{"compound": "Mo((CH3)3CN)2(N(CH3)2)2* dissociating to Mo((CH3)3CN)(N(CH3)2)2* + (CH3)3CN* on Mo(321) with θ(Si) = 5.4 nm⁻²", "system": "1.67 nm² cell", "method": "rev-vdW-DF2", "d(Mo–N) at the transition state for the bond being cleaved [Å]": 3.69, "transition-state imaginary-mode wavenumber with immobile slab atoms, sign dropped [cm-1]": 27, "net QTAIM charge on the adsorbate in the transition state [e]": -2.02, "ZPE difference between transition state and initial state [eV]": -0.05}